Crystal  Symmetry  System  Theory  Cell volume per atom [Å³/atom]
In2Ga2AlN5  R3m  -  rev-vdW-DF2  13
AsSeO  I4/mmm  -  MACE-MPA-0 (machine-learned potential)  17
In3AlAs4  P3m1  -  DFT-HSE06  27
tetragonal GaBP2  P-4m2  -1% axial strain in the [001] direction  DFT-r2SCAN  16
tetragonal PdNi7Si4  I-42m  -  DFT-r2SCAN  13
rhombohedral SnIn2Au3  R32  -  DFT-HSE06  23
orthorhombic Ge7C3  Imm2  -  DFT-HSE06  16
tetragonal Al2GaInP4  I-4  -  GFN1-xTB (tight binding)  23
tetragonal Cu3Mg2Ca  P4/mmm  -  DFT-r2SCAN  17
tetragonal GaNbSc2C  P4/mmm  -  DFT-HSE06  17
orthorhombic GeFBr  Pmn2_1  -  r2SCAN+rVV10+SOC  22
monoclinic Al5In2N4As3  Cm  -  DFT-HSE06  16